* ordered Zn0.5Cd0.5S in #115: GGA-PBE ΔE_mix vs. F-43m ZnS and F-43m CdS 16.11 meV atom⁻¹